Within DFT (PBE), Hf2ZrVTiN5 (Imm2) is found to have a DOS within ~0.4 eV of EF of 0.441 states/eV per atom, a spin polarization near EF of 16.70 % and a maximum local spin moment of 1.145 Bohr magnetons.

Pb4C3Ge (P-4m2) was studied in LAK (remark: doubtful: the average over energy may be far from the value at the Fermi level itself, and can even change the other way), where its DOS within ~0.4 eV of EF equals 0.201 states/eV per atom.

Within PW91, the neutral C vacancy in TaNbC (tantalum niobium carbide) (P3m1, #156) (27-atom simulation cell) is found to have a DOS within ~0.4 eV of EF of 0.496 states/eV per atom.

Within DFT (PBEsol), TaNb3Co8 intermetallic (P-4m2, #115) is found to have a DOS within ~0.4 eV of EF of 1.445 states/eV per atom.

Within DFT (PBEsol), simple cubic Ge (Pm-3m) is found to have a DOS within ~0.4 eV of EF of 0.482 states/eV per atom, a shear modulus (VRH average) of 25.16 GPa, an aggregate Young's modulus Y (VRH) of 68.24 GPa, a c11 of 170.1 GPa, a c12 of 33.44 GPa and a c44 of 10.91 GPa. In the lab, Ge (Fd-3m) shows a shear modulus of 55.7 GPa (isotropic average) and a Young's modulus of 130 GPa.

HfZrCN (R3m) was studied in DFT (PBE), where its DOS within ~0.4 eV of EF equals 0.243 states/eV per atom.

Mo2WVS8 (molybdenum tungsten vanadium sulfide) (Pmm2, #25) was studied in GFN1-xTB (tight binding) (remark: doubtful: it relaxed to a cell whose proportions differ from the given one's by over 8%), where its DOS within ~0.4 eV of EF equals 0.439 states/eV per atom, its shear modulus (VRH average) equals 23.64 GPa, its aggregate Young's modulus Y (VRH) equals 61.46 GPa, its frequency of the highest optical mode at Γ in the computed cell equals 432.5 1/cm, its energy of mixing ΔE_mix (reference states: W3VS8 and Mo3VS8, both in space group Pmm2) equals -21.40 meV/atom and its Poisson's ratio (Voigt–Reuss–Hill average) equals 0.300.

Within WC, Ru11Pt (Pmm2) is found to have a DOS within ~0.4 eV of EF of 0.901 states/eV per atom.

Within DFT (PBE), W3Mo5N8 (P3m1) is found to have a DOS within ~0.4 eV of EF of 0.387 states/eV per atom.

Ge substituting for Si in Pt2Si (I4/mmm) (1 in 8) was studied in LDA (VWN), where its DOS within ~0.4 eV of EF equals 0.265 states/eV per atom.

A neutral Ta-on-Te antisite (site 1 of 3) in TaMo3S5Te3 (Pm) (24-atom cell) was studied in PBE+D3(BJ) (remark: doubtful: the average over energy may be far from the value at the Fermi level itself, and can even change the other way), where its DOS within ~0.4 eV of EF equals 0.337 states/eV per atom.

Si4Ge3C (P-43m, #215) was studied in DFT (PBE), where its DOS within ~0.4 eV of EF equals 0.079 states/eV per atom.

Within DFT (PBEsol), Cd at the Sn position in AgCu2Sn intermetallic (P-6m2, #187) (substituted fraction x = 1/8) is found to have a DOS within ~0.4 eV of EF of 0.386 states/eV per atom.

Within DFT (PBE), a neutral C-on-Si antisite (site 1 of 3) in carborundum (Imm2, #44) (30-atom simulation cell) is found to have a DOS within ~0.4 eV of EF of 0.050 states/eV per atom.

Within DFT (PBEsol), B at the C position (next to 4 Nb and 2 Ta) in Nb3TaC2N2 (Pm, #6) (x_B = 25%) is found to have a DOS within ~0.4 eV of EF of 0.571 states/eV per atom.

The neutral N interstitial in La2Pt3Pd3 intermetallic (P-4m2, #115) (32-atom simulation cell) was studied in DFT-LDA (remark: doubtful: the average over energy may be far from the value at the Fermi level itself, and can even change the other way), where its DOS within ~0.4 eV of EF equals 0.329 states/eV per atom.